First-principles data

We ran PET-MAD-S 1.6 (machine-learned potential) on a neutral indium-on-platinum antisite (next to 6 In and 2 Pt) in Pt3In4 (R-3m) (28-atom cell, In-rich) and found that its defect formation energy is -0.46 eV.
When a neutral oxygen self-interstitial in BaSrAl4O8 (Imm2) (28-atom cell, from the pure elements) is calculated with r2SCAN, the defect formation energy is 1.27 eV.
We ran r2SCAN+D3(BJ)-ATM on the ScBi2S4Cl(010) surface (C2/m) (9.8 Å film) and found that its VBM depth below vacuum is 5.97 eV.
When RhCo2NiAl4 (R-3m) is calculated with OFR2, the calculated band gap E_g is 0.00 eV.